Bi₂Na₃K₃ [P3m1, #156], (11-20) facet, film 8.4 angstroms in thickness
functional: HSEsol
computed band gap: 0.3 eV

Ga₅InSb₆ [R3, #146], antimony-site selenium (site 4 of 4), 1 out of 24
functional: LDA
remark: doubtful: it includes the strain energy of another functional's geometry
substitution energy: 0.1 eV